Computed values

Within r2SCAN+D3(BJ)-ATM, the In$_2$Ba$_2$O$_5$(001) surface in C2/m, monoclinic (t$_{film}$ = 17.8 Å) is found to have a CBM depth below vacuum of 3.36 eV.
the PtIrGe$_2$(010) surface in P2$_1$/m, monoclinic (t$_{film}$ = 7.4 Å) was studied in hybrid DFT (HSE06) (remark: doubtful: it includes the strain energy of another functional's geometry), where its surface formation energy equals 1.74 J/m2.
Within hybrid DFT (HSE06), Mo$_5$W$_4$Zr in P4/mmm, tetragonal is found to have a D(E) averaged from about 0.2 eV below to about 0.2 eV above E$_F$ of 0.384 states/eV per atom.
Within DFT (LDA), a two-dimensional crystal of SnVS$_2$Se$_2$ in Pm, monoclinic (2 monolayers) is found to have a magnetization M of 0.13 μB per atom.
A S-for-O substitution (S$_{O}$) (4-fold site) in VBiMg$_2$O$_6$ in Cmcm, orthorhombic (1 in every 24 substituted) was studied in vdW-DF-cx (remark: doubtful: it includes the strain energy of another functional's geometry), where its substitution energy equals 3.10 eV.
Within DFT-PBEsol, Re substituting for Pb in tetragonal PbTiO3 in P4mm (1 in 8) is found to have a substitution energy of 4.06 eV.
Within r2SCAN+rVV10, Cu$_2$Ni$_7$La$_3$ in C2/m, monoclinic is found to have a D(E) averaged from about 0.4 eV below to about 0.4 eV above E$_F$ of 0.646 states/eV per atom.
the CaSr$_4$Ba(101) surface in P4/mmm, tetragonal (t$_{film}$ = 13.3 Å) was studied in hybrid DFT (HSE06) (remark: doubtful: it includes the strain energy of another functional's geometry), where its surface formation energy equals 0.38 J/m2.
the Ru$_2$VMg(110) surface in P4/mmm, tetragonal (t$_{film}$ = 4.2 Å) was studied in HISS, where its D(E) averaged from about 0.2 eV below to about 0.2 eV above E$_F$ equals 0.584 states/eV per atom.
Within hybrid DFT (HSE06), the GaSc$_3$Y$_2$N$_6$(100) surface in C2/m, monoclinic (t$_{film}$ = 6.9 Å) is found to have an ionization potential of 3.42 eV.
An As-for-Li substitution (As$_{Li}$) in ferroelectric NbLiO$_3$ (1 in every 8 substituted) was studied in hybrid DFT (HSE06) (remark: doubtful: the moment doesn't fit the electron count, so bands are partly filled on this k-mesh), where its calculated widest band gap in the vicinity of the Fermi level equals 3.068 eV, its calculated E$_{LUMO}$ − E$_{HOMO}$ equals 0.000 eV, its M$_{tot}$ per cell equals 0.750 μ_B and its highest spin moment of any atom equals 0.167 μ_B. As measured, undoped NbLiO3 (R3c) has a band gap of 4.0 eV (approximate value).
An Al-for-As substitution (Al$_{As}$) in ZnPt$_5$As in P4/mmm, tetragonal (1 in every 4 substituted) was studied in MACE-MPA-0 (machine-learned potential), where its substitution energy equals -1.25 eV.
the Ag$_3$Au$_2$Pd$_2$(100) surface in C2/m, monoclinic (t$_{film}$ = 8.8 Å) was studied in optB86b-vdW, where its D(E) averaged from about 0.2 eV below to about 0.2 eV above E$_F$ equals 0.317 states/eV per atom.
Within GW (G₀W₀@r2SCAN), the AlInSbAs(11-20) surface in P3m1, trigonal (t$_{film}$ = 4.3 Å) is found to have a calculated E$_g$ (direct) of 3.063 eV.
A thin (100)-oriented layer of Ga$_2$Pt$_2$Ba (approximately 9 Å thick, with In on the outermost Ga sites) was studied in hybrid DFT (HSE06), where its work function Φ equals 3.31 eV.
IrFe$_2$Zr$_3$ in P4/mmm, tetragonal was studied in DFT-PBEsol, where its lowest optical-branch frequency at the BZ center (negative for an imaginary mode) equals 67.92 cm-1.